Calculated properties

| compound | symmetry | system | method | remark | substitution energy [eV] |
|---|---|---|---|---|---|
| SnIrSe | P21/c | substitutional indium impurity at the tin site (In_{Sn}), 1 in 12 | HSE06 | doubtful: it includes the strain energy of another functional's geometry | 0.93 |
| Hf3Si | Pm-3n | Zr substituting for Hf, 1 in 24 | PBEsol | - | -0.15 |